DFT results

We ran optPBE-vdW on ZnP2 in R3m and found that its single-crystal elastic constant C44 is -7.77 GPa.
We ran PET-OMat-S+D3(BJ) (machine-learned potential) on trigonal Cd6TeS5 in P31m and found that its single-crystal elastic constant C44 is 12.62 GPa, its isotropic Poisson ratio (VRH) is 0.374, its longitudinal wave speed cL in a polycrystal is 3.850 km s⁻¹, its polycrystalline transverse sound velocity is 1.724 km s⁻¹ and its Debye temperature from elastic constants is 194.0 K.
We ran PET-OMAD-S (machine-learned potential) on tetragonal In5N3As2 in I4/mmm and found that its single-crystal elastic constant C44 is 19.95 GPa, its isotropic Poisson ratio (VRH) is 0.355, its longitudinal wave speed cL in a polycrystal is 4.049 km s⁻¹, its polycrystalline transverse sound velocity is 1.918 km s⁻¹ and its Debye temperature from elastic constants is 247.4 K.
When HfNbCSi in P-3m1 is calculated with PET-OMAD-S (machine-learned potential), the single-crystal elastic constant C44 is 150.4 GPa, the isotropic Poisson ratio (VRH) is 0.262, the longitudinal wave speed cL in a polycrystal is 5.890 km s⁻¹, the polycrystalline transverse sound velocity is 3.347 km s⁻¹ and the Debye temperature from elastic constants is 454.9 K.
When rhombohedral ScSiSe3 in R-3 is calculated with PET-MAD-S 1.6+D3(BJ) (machine-learned potential), the single-crystal elastic constant C44 is 9.62 GPa and the isotropic Poisson ratio (VRH) is 0.236.
We ran rigid-ion Morse (force field) on Zn3Al2O6 in R3m and found that its single-crystal elastic constant C44 is 45.67 GPa, its isotropic Poisson ratio (VRH) is 0.405, its longitudinal wave speed cL in a polycrystal is 7.028 km s⁻¹, its polycrystalline transverse sound velocity is 2.808 km s⁻¹ and its Debye temperature from elastic constants is 435.0 K.
When Ca3Cu2Hg2P4 in P-3m1 is calculated with PET-OMAD-S (machine-learned potential), the single-crystal elastic constant C44 is 14.21 GPa, the isotropic Poisson ratio (VRH) is 0.308, the longitudinal wave speed cL in a polycrystal is 4.177 km s⁻¹, the polycrystalline transverse sound velocity is 2.199 km s⁻¹ and the Debye temperature from elastic constants is 271.5 K.
When rhombohedral V2Cr3Ru in R-3m is calculated with MACE-MPA-0 (machine-learned potential), the single-crystal elastic constant C44 is 77.55 GPa, the isotropic Poisson ratio (VRH) is 0.335, the longitudinal wave speed cL in a polycrystal is 6.071 km s⁻¹, the polycrystalline transverse sound velocity is 3.022 km s⁻¹ and the Debye temperature from elastic constants is 430.1 K.